First-principles data

compound & symmetry & functional & result & experiment \\
\hline
Pt2Y2O7 & Fd-3m, no. 227 & TASK & calculated direct–fundamental bandgap difference (TASK) 0.37 eV & - \\
pyrochlore Nb2Tl2O7 & - & r2SCAN+rVV10 & net magnetization 0.0 μB/atom & - \\
PbSeO4 & I41/amd, no. 141 & r2SCAN+rVV10 & crystallographic density Dx 6.15 g/cm³; energy relative to competing phases 49 meV atom⁻¹; cohesive energy 3.91 eV/atom & PbSeO4 (P21/c): density 6.37 g/cm³ (293 K) \\
(110) AlLiC surface & F-43m, no. 216 & r2SCAN meta-GGA & specific surface energy 1.6 J m-2 & - \\